{"formula": "SbGaH6", "sg": "Fm-3m", "xc": "HSE06", "DOS within ~0.2 eV of E_F [states/eV per atom]": 0.096}
{"formula": "Y6Sc2O", "sg": "Fm-3m", "xc": "TM", "DOS within ~0.2 eV of E_F [states/eV per atom]": 1.405}
{"formula": "Al2NAs", "sg": "R-3m", "xc": "PBEsol", "DOS within ~0.2 eV of E_F [states/eV per atom]": 0.316}
{"formula": "Au4Ag2Cd3", "sg": "C2/m", "case": "-0.8% biaxial strain in the (010) plane", "xc": "HSE12s", "DOS within ~0.2 eV of E_F [states/eV per atom]": 0.245, "E_strain [meV/atom]": 1.105, "half-trace of the in-plane stress tensor (compression negative) [GPa]": -1.375}